Simulation summary

We ran PET-OMAD-S (machine-learned potential) on the (100) surface of SrIn8 [I4/mmm] (4.9 Å film) and found that its surface energy per unit area is 0.50 J/m².